Simulation summary

Formula & Symmetry & System & Method & Remark & Result \\
\hline
hydroxylated (0001) surface of hexagonal La2O3 with 10.0 OH groups per nm² & - & surface O atom (bonded to H and 2 La, and to Ta of the adsorbate; 0.1 Å above the adsorbate-free surface's top heavy atom) beside the adsorbed product of the step O-Ta(NtBu)(NEt2)2* + H2O → O-Ta(NtBu)(NEt2)(OH)* + HNEt2 (earlier: Ta(NtBu)(NEt2)3 binds at O-H and loses NEt2 as HNEt2), coverage 0.83 × 10¹⁴ cm⁻² & r2SCAN+rVV10 & one of several forms of this termination; the surface is metastable, as it has a lower form; the product may have lower forms & d(O–H) 0.96 Å; min. O-La bond distance 2.58 Å; longest O–La bond length 2.59 Å; distance from surface O to the bonded Ta atom of the adsorbate 2.21 Å \\
a shorted capacitor of wurtzite Al0.86Sc0.14N (0001) between WSi2(110) electrodes & - & 8 cation planes thick, ordered alloy with zigzag chains of the rarer cation, tetragonal WSi2 strained to fit the film, abrupt single-domain model & r2SCAN+rVV10 & this method missed its lab check; the electrode is strained by up to 7.7%; an electrode reconstructed; includes any change in the interface's bonding & Φn(P away from electrode) − Φn(P toward electrode) -0.43 eV; screening length λ_eff -0.015 Å \\
β-Si3N4(0001) functionalized with NH2 at 6.0/nm² and NH at 6.0/nm² & - & band of the Si-N stretch of NH2 bonded to Si (mixed with the motion of the slab's own bonds; 4 modes per cell) at the reacting site before the step Ru(chd)(CO)3 → Ru(chd)(CO)2* + CO (chd = 1,3-cyclohexadiene), 1.5 nm² surface cell & r2SCAN+rVV10 & not checked against measurements & IR band intensity per simulation cell (electric field along the surface normal) 89 km/mol \\
amorphous oxide with a metal composition of In:Ga:Zn = 5:1:6 & - & O atom (bonded to 2 In and 1 Ga; to 3 In and 1 Ga without the defect; 2.59 Å from the defect) at an O vacancy (charge +2; the missing O was bonded to 2 In and 1 Ga; nearest metals Ga at 1.8 Å, In at 2.4 Å, In at 2.6 Å, Zn at 3.2 Å and In at 3.5 Å) & HSE06 on r2SCAN geometries & such values missed their lab check; a learned potential made the glass & ¹⁷O C_Q -5.82 MHz \\
first transition state in the aqueous cleavage of the Si-O bond of SiH(CH3)2-OSiH3 (a cluster model of a silylated oxide or low-k film) by F⁻ & - & 3 further explicit waters, etchant at 1 mol/L, associative path; at this point: Si-F forms & B3LYP-D4/C-PCM & - & internuclear distance of the scissile Si–O bond to the leaving group 1.762 Å; imag. freq. (abs. value) 86 cm^-1; bond-forming Si–F distance 2.218 Å; attack angle relative to the bond to the leaving group 170 ° \\
a 3-atom Ag cluster on bare C54-TiSi2(001) & - & lowest form found, including any reaction with the surface & RPBE & the same calculation in r2SCAN+rVV10 missed its lab check; may include a change of the surface itself; it reacts with the surface, and a lower structure may well be missing; the thin slab distorts; the surface is metastable, as it has a lower form & energy gain per atom on clustering of isolated adatoms (positive if clustering is favorable) -0.15 eV; per-atom energy with the bulk metal as zero 0.15 eV; binding energy per atom relative to free atoms (positive = bound) 1.87 eV \\
4H-silicon carbide & - & As_Si–Mg_Si, 4H polytype, charge +1, spin 1, on the hexagonal site of Si and the quasi-cubic site of Si, about Cs symmetry, nucleus: C with 3 Si at 1.85 to 1.86 Å and 1 Mg at 2.13 Å, with the most spin & HSE06 & - & ¹³C isotropic hyperfine parameter a_iso 20.9 MHz; axial component b of the carbon-13 hyperfine tensor (A∥ = a + 2b) 24.0 MHz; net spin within the atom's Voronoi cell 0.510 electrons; s-orbital spin population in the atom's PAW sphere 0.015 electrons; p contribution to the site's PAW-sphere spin magnetisation 0.274 electrons \\
gas-phase conversion of Ir(OH)2F4 to Ir(OH)3F3 via protonolysis by H2O with release of HF & - & - & PW6B95-D3(BJ)//ωB97X-D3(BJ) & the same calculation in ωB97M-V missed its lab check on activation energies; strong spin-orbit coupling is left out & enthalpy change from separated reactants to the quartet-path TS at 298 K 143.0 kJ mol⁻¹ \\
SiH3 adsorbed on Mo(321) precovered with 7.2 Cl per nm² & - & 1.11 nm² cell & rev-vdW-DF2 & this method missed its lab check on clean surfaces & ΔE_form (ref. SiH4(g) and H2(g)) -1.80 eV; coverage-induced change in adsorption energy from the clean surface (positive if weaker) 0.64 eV \\
amorphous oxide with a metal composition of In:Ga:Zn = 1:4:1 & - & O atom (bonded to 1 In and 2 Ga; 3.38 Å from the defect) at an O vacancy (charge +2; the missing O was bonded to 3 Ga; nearest metals Ga at 1.7 Å, Ga at 2.3 Å, Ga at 2.3 Å, Ga at 3.4 Å and Ga at 3.6 Å) & r2SCAN & such values missed their lab check; a learned potential made the glass; the sign means little, as η is near 1 & ¹⁷O C_Q -3.04 MHz; quadrupole asymmetry parameter η 0.90 \\
H2* dissociation to 2 H* on IrAl(110) (Al/Ir termination, 8.8 CH3/nm² precoverage) & - & supercell area of 1.02 nm² & optB88-vdW//rev-vdW-DF2 & the same calculation in rev-vdW-DF2 missed its lab check on clean surfaces' barriers; the barrier may be too low, as DFT didn't follow the whole path; the clean surface's value is doubtful; it binds differently on the clean surface & coverage-induced shift of the transition-state energy from its clean-surface value, both relative to the gas phase 1.29 eV \\
beta-gallium oxide & - & S_O, at the O site with 3 Ga neighbors (average distance 1.91 Å), spin moment 0 μB in the +4 charge state and 1 μB in the +3 charge state, with the +4 charge state in a metastable structure & HISS & it has rearranged away from the named sites; the same atoms are lower as another defect; a lower electronic state was found; one charge is never the lowest (negative U); one vibration describes it poorly; from an extrapolated curve; such values missed their lab check & Huang–Rhys S of the final charge state +3 after a vertical transition at the geometry of charge state +4 84 \\
wurtzite gallium nitride & - & Ca_Ga–Mn_Ga, charge +1, spin 1, about Cs symmetry, nucleus: Ga with 4 N at 1.93 to 2.07 Å, 3.17 Å from the atom with the most spin & r2SCAN on HSE06 geometries & - & ⁶⁹Ga nuclear quadrupole coupling eQV_zz/h 28.8 MHz; net spin within the atom's Voronoi cell 0.008 electrons \\
amorphous InGaZnO4 with 6.9 OH per nm² & - & band of the Ga-O stretch of O bonded to Ga and W (mixed with the W-O stretch of O bonded to Ga and W; one mode per cell) at the reacting site after the step O-WF5* + H2O → O-WF4(OH)* + HF (earlier: WF6 binds at O-H and loses F as HF), 1.2 nm² cell & r2SCAN+rVV10 & not checked against measurements; one small patch, and a learned potential made the glass; the product may have lower forms; less sure, as it couples to atoms that were held & IR band intensity per simulation cell (electric field along the surface normal) 14 km/mol \\
transgranular (lattice) diffusion of As in fcc Ir & - & - & PBEsol & the same calculation in r2SCAN missed its lab check & sum of migration energy and any defect formation energy 3.43 eV \\
In-Zn-O in the amorphous phase (In:Zn at. ratio 1:3) & - & Zn atom (bonded to 4 O; 2.46 Å from the defect) at an O vacancy with one H 3.0 Å away (charge -1; as H on metal; the missing O was bonded to 1 In and 3 Zn; the metals nearest to the vacant site are Zn at 1.4 Å, Zn at 1.5 Å, In at 2.1 Å, Zn at 2.5 Å and Zn at 3.2 Å) & HSE06 on r2SCAN geometries & such values missed their lab check; a learned potential made the glass; it may ionize in a larger cell; metals trap two of the electrons, and in HSE06 such forms are almost never as stable as charge +1; the sign means little, as η is near 1 & ⁶⁷Zn quadrupolar coupling constant C_Q -25.0 MHz \\
α-germanium selenide & Pnma & Si_Se, growth conditions chosen to minimise the dopant's formation energy, chemical potentials of -0.61 eV (Si) and -0.45 eV (Se) referenced to the elements & r2SCAN+rVV10 with HSE06 band edges & not checked against measurements & charge-state +2 formation energy (EF at the VB maximum) 2.40 eV; charge-state +1 formation energy (EF at the VB maximum) 2.70 eV \\
m-HfO2(-111) surface without adsorbates & - & band of the symmetric C-H stretch of CH3 bonded to N (the higher in wavenumber of 2 such; 2 modes per cell) at the reacting site after the step SiMe2(NMe2)2 → SiMe2(NMe2)* + NMe2*, 1.3 nm² surface cell & PBEsol & the product may have lower forms & average length of the bonds undergoing the stretching vibration 1.107 Å \\
anatase titanium dioxide & I4_1/amd & Fe_Ti, spin state with total moment 3 μB for defect charge +1 and 4 μB for defect charge 0 & DD-r2SCAN & the same atoms are lower as another defect & ΔQ in the one-dimensional configuration coordinate diagram (+1/0) 1.42 amu^½ Å; largest atomic displacement between the +1 and 0 charge states 0.11 Å \\
HfZrO4 (HZO) & Pc & C_O–Ti_Hf, polar orthorhombic phase, Hf and Zr in alternate (001) planes, charge -1, spin 1/2, on the O site with 2 Hf and 1 Zr at a mean 2.11 Å, about C1 symmetry, nucleus: Ti with 1 C at 1.90 Å and 6 O at 2.06 to 2.42 Å, part of the defect, 1.9 Å from the atom with the most spin & DD-PBE0 on HSE06 geometries & this charge is never the stable one & net spin within the atom's Voronoi cell 0.095 electrons \\
CF on the (0001) surface of ruthenium precovered with 3.9 CN species per nm² & - & supercell area of 1.02 nm² & rev-vdW-DF2 & - & Bader charge on the adsorbate (net) -0.40 e; adsorption-induced work function shift Δφ 0.03 eV; upper end of the adsorbate's harmonic vibrational spectrum 1183 cm^-1 \\
reaction Ni(iPr-amd)2* → Ni(CH3CH(CH3)NC(CH2)NCH(CH3)CH3)(iPr-amd)* + H* on Ni/Si-terminated NiSi(111) precovered with 1.3 N(CH3)2 per nm² & - & 1.54 nm² cell, iPr-amd: N,N'-diisopropylacetamidinate & rev-vdW-DF2 & this method missed its lab check on clean surfaces' barriers & Ea,app (from the gas-phase reactant) -1.79 eV; coverage-induced shift of the transition-state energy from its clean-surface value, both relative to the gas phase 0.62 eV \\
In-Ga-O in the amorphous phase (In:Ga at. ratio 1:1) & - & O atom (bonded to 2 In and 1 Ga; 2.76 Å from the defect) at interstitial H (charge -1; as H on metal; nearest metals Ga at 1.5 Å, Ga at 1.7 Å, Ga at 2.9 Å, In at 3.0 Å and In at 3.3 Å) & r2SCAN & not checked against measurements; a learned potential made the glass; usually not the lowest form at this charge; without the cell's charged background, about 0.2 eV higher per unit of positive charge; with the core hole its sign may differ & initial-state contribution to the O 1s binding energy shift from the average over O atoms in the defect-free film -0.41 eV; defect-induced initial-state shift in the O 1s binding energy of the same atom 0.05 eV \\
monoclinic ZrO2 & P21/c & Ge on Zr's site next to Si on Zr's site, charge -1, spin 1/2, about C1 symmetry, nucleus: Zr with 7 O at 2.05 to 2.27 Å, 3.64 Å from the atom with the most spin & HSE06 & this charge is never the stable one & ⁹¹Zr quadrupole coupling constant CQ -20.3 MHz; η 0.56; net spin within the atom's Voronoi cell 0.009 electrons; s-orbital spin population in the atom's PAW sphere 0.002 electrons; p contribution to the site's PAW-sphere spin magnetisation 0.001 electrons; integrated d spin density inside the atomic PAW sphere 0.007 electrons \\
NbSi2 & P6222 & Rh on Si's site, rich limits set by the pure elements or spontaneous vacancies, ignoring other compounds & optB86b-vdW on r2SCAN geometries & not checked against measurements & defect formation energy of dissolved Rh, Nb-rich chemical potentials, bulk Rh reference 0.29 eV; defect formation energy of dissolved Rh, Si-rich chemical potentials, bulk Rh reference 1.09 eV \\
gas-phase DI process e⁻ + As(CF3)2 → As(CF3)⁺ + CF3 + 2e⁻ accompanied by isomerization of the fragment ion & - & - & CCSD(T)//ωB97X-D3(BJ) & not checked against measurements & reaction threshold energy from thermochemistry at 0 K 11.14 eV \\
CH3OH on the mixed aluminum/ruthenium-terminated RuAl (110) surface & - & - & rev-vdW-DF2 & this method missed its lab check & ΔE_ads (negative for stable adsorption) -0.70 eV; energy of formation from CH4(g), H2O(g) and H2(g) 0.48 eV \\
alpha-quartz SiO2 & P3221 & P on Si's site next to a vacancy of Si, in its lowest form at each charge & HSE06 & the supercell may bias an open shell's anisotropy; depends on the cell's size; not checked against measurements & lowest eigenvalue of the elastic dipole tensor in charge state 0 (positive for lattice expansion) -25.8 eV; middle principal value of the elastic dipole tensor Pij at q = 0 (positive = expands the crystal) 1.9 eV; largest principal value of the elastic dipole tensor in charge state 0 (positive for lattice expansion) 10.1 eV \\
interface model of monoclinic HfO2(001) on a-SiO2 & - & O atom (bonded to 2 Si at 1.62 to 1.65 Å with an angle of 132°; 2.6 Å from the defect's centre; 6.3 Å into the amorphous SiO2 from the interface) at an O vacancy (charge 0; 4.9 Å into the amorphous SiO2 from the interface) in a stack & HSE06 & one small model of the interface & IAO partial charge on O in the ground state -0.91 e \\
In2O3(111) (bixbyite, clean surface) & - & C atom (bonded to 2 H, C and S) of intact adsorbed EtSH, coverage 0.56 × 10¹⁴ cm⁻² & r2SCAN+rVV10 & at best metastable, as a reacted form is lower & min. C-H bond distance 1.09 Å; longest C–H bond length 1.10 Å; C–C bond length 1.52 Å; d(C–S) 1.83 Å; vertical offset Δz from the highest non-H atom of the pre-adsorption surface 1.7 Å \\
C substituting for Si at the coincidence interface of C54 TiSi2(001) with Ru(0001) & - & one solute atom per 0.79 nm², matched at 1:3 surface cells, rotated by 29.9°, Ru strained by 2% and 1.4%, with a the shortest axis and c the longest & r2SCAN & not checked against measurements; an idealized interface, with no sites tried inside the Ru; may depend strongly on the coverage; the conductor would break within itself first & free-surface segregation energy from its most stable form, off the lattice sites beside an empty Si site, in bulk TiSi2 (negative if bound) (solute on the Ru fracture surface) -2.50 eV \\
amorphous In-Ga-Zn oxide (In:Ga:Zn = 2:1:2) & - & In atom (bonded to 5 O at 2.07 to 2.23 Å) (the higher in coupling of 2 such), defect-free, quenched sample 5 & HSE06 on r2SCAN geometries & such values missed their lab check, which had only other elements; a learned potential made the glass & C_Q(¹¹⁵In) 286 MHz \\